Computed values

rhombohedral Ti5Ge2C3 in R-3m | r²SCAN | bulk modulus B0: 179 GPa